DFT results

* C20H22N2NiO10S2 (P-1): r²SCAN+rVV10 elastic constant (C24) 1.9 GPa, elastic constant (C25) -1.5 GPa, elastic constant (C26) -7.9 GPa, elastic constant (C34) 15.0 GPa, elastic constant (C35) -7.6 GPa, elastic constant (C36) -14.8 GPa
* La2Ir3PdGa4 (P-4m2): DFT (r2SCAN) reflectance (450 nm) 53 %, reflectance (550 nm) 53 %, reflectance (633 nm) 49 %, reflectance (650 nm) 51 %
* Ti3Mn2Pd (P4/mmm): DFT (r2SCAN) colour CIELAB (L*) 80, colour CIELAB (a*) 0.00, colour CIELAB (b*) -2, colour CIELAB (C*) 2
* BaSr3Zn (Pm-3m): DFT (r2SCAN) reflectance (450 nm) 48 %, reflectance (550 nm) 53 %, reflectance (633 nm) 59 %, reflectance (650 nm) 60 %